DFT results

Crystal, Symmetry, Functional, Remark, me* [mₑ]
Ba2MgAs2, Cmc21, DFT-PBEsol, -, 0.40
monoclinic Cl2 Cs1 I2 K1 Pd1, P2/m, DFT-PBEsol, doubtful, 0.47